optB88-vdW//rev-vdW-DF2 predicts that the reaction SiFI3* → SiI3* + F* on Si/Ti-terminated C54-TiSi2(131) (axes a < b < c) (remark: not checked against measurements; an adsorbate has partly split; close to its periodic image, so may depend on the cell's size) has a surface reaction energy ΔE, each adsorbate in its own cell of -1.06 eV. rev-vdW-DF2//r²SCAN+rVV10 predicts that the etch step (*N)2(*NH)Si(SH) + HF(g) + H2O(g) → (*N)2SiF(SH) + *NH2 + H2O(g) (HF breaking the Si-N back bond (to *NH), with H2O as the proton's relay) on β-Si3N4(0001) with surface group densities of 6.0 nm⁻² for NH2 and 6.0 nm⁻² for NH (1.50 nm² cell) (remark: not checked against measurements; the path runs on past a lower adduct) has a reaction energy from separated reactants to separated products of 1.35 eV, a ΔE (separated reactants → adsorbed products) of 0.78 eV and an energy required to desorb the volatile reaction product of 0.57 eV. RPBE//rev-vdW-DF2 predicts that the reaction Zr(CH3O)(MeCp)2(CH2)* → Zr(CH3O)(MeCp)2* + CH2* on Al-terminated D023-ZrAl3(110) (remark: this method puts whole depositions too far uphill) has a surface reaction energy ΔE, each adsorbate in its own cell of -0.41 eV. optB88-vdW//rev-vdW-DF2 gives the reaction Ni(tmeda)(CH3)Cl* + H* → Ni(tmeda)Cl* + CH4* on Al-terminated NiAl(100) (tmeda: tetramethylethylenediamine) (remark: this method puts whole depositions too far uphill; a bond is so stretched that an adsorbate may be little more than its pieces) a surface reaction energy ΔE, each adsorbate in its own cell of -0.61 eV.